β-BiB3O6 by r²SCAN → average Bader volume of Bi 18.3 Å^3, average Bader volume of B 1.3 Å^3, average Bader volume of O 13.6 Å^3
Ca2Pt4Sn3Sb (P-4m2) by r²SCAN → volume-normalized absorption cross section of a small nanosphere in water (400–700 nm) 29 μm²/μm³, volume-normalized absorption cross section of a small nanosphere in water (700–1350 nm) 4.7 μm²/μm³
Ba4CaInAl5 intermetallic (No. 187) by r²SCAN → Fermi-level DOS projected onto Ba 5d orbitals (per eV per Ba atom) 0.51, Fermi-level DOS projected onto Ca 3d orbitals (per eV per Ca atom) 0.54, Fermi-level DOS projected onto In 5s orbitals (per eV per In atom) 0.014, Fermi-level DOS projected onto In 5p orbitals (per eV per In atom) 1.34, Fermi-level DOS projected onto Al 3p orbitals (per eV per Al atom) 0.39
rubidium strontium plutonium bromide (RbSrPuBr6) (No. 163) by r²SCAN+rVV10 → formation energy relative to the convex hull 55 meV per atom, atomization energy per atom 3.79 eV per atom, theoretical density 4.16 g/cm^3, formation energy with SOC -2.069 eV per atom
RbK3(NO3)4 (R32) by r²SCAN shifted to the HSE06 gap → refractive index extrapolated to infinite wavelength 1.48, high-frequency dielectric constant 2.18, optical constant n at 589 nm 1.49, optical birefringence (λ → ∞) 0.226, birefringence at a wavelength of 589 nm 0.243, Vd 43
hexagonal perovskite Nb6CoBa8O24 by r²SCAN+U → formation energy relative to the convex hull 0.0 meV per atom, theoretical density 6.32 g/cm^3
Hf2NbMn8Al (P3m1) by r²SCAN → magnetic moment 0.00 μB per atom
RbGeIO6 (No. 149) by r²SCAN with spin–orbit coupling → hole-band spin splitting 9 meV, spin-splitting energy ΔE (CB) 0.00 meV
cesium lithium uranium chloride (CsLiUCl6) (No. 149) by r²SCAN+U shifted to the HSE06 gap → refractive index extrapolated to infinite wavelength 1.62, high-frequency dielectric constant 2.64, optical constant n at 589 nm 1.65, optical birefringence (λ → ∞) 0.008, birefringence at a wavelength of 589 nm 0.010, Vd 35
Sc4MgPtCu2 (R-3m) by r²SCAN → interband ε2 at 0.5 eV 73, interband ε2 at 0.75 eV 42, interband ε2 at 1 eV 26, interband ε2 at 1.25 eV 20, interband ε2 at 1.5 eV 16, interband ε2 at 2 eV 13
Ga3Li4Si3O12Br (No. 218) by r²SCAN → electron density-of-states effective mass 0.49 mₑ, effective density of states in the conduction band at 300 K 8.7e+18 cm^-3, energy difference between the first and second conduction bands 1.65 eV, mh* 36 mₑ, density of states effective mass of holes 35 mₑ, effective density of states for holes at T = 300 K 5.1e+21 cm^-3
C34H28Cl4Cu2N2O8 (No. 2) by r²SCAN+rVV10 → band gap pressure coefficient -99.0 meV/GPa, calculated hydrostatic deformation potential of the gap (dE_g/dlnV) 1.15 eV, calculated rate of change of the minimum vertical gap with the natural logarithm of volume 1.12 eV, bulk modulus (K) 11.6 GPa